Simulation summary

Formula, Symmetry, System, Theory, Work function Φ [eV]
orthorhombic ordered W₀.₅Mo₀.₅B₂, "Pmmn, #59", (101) facet, r²SCAN, 4.4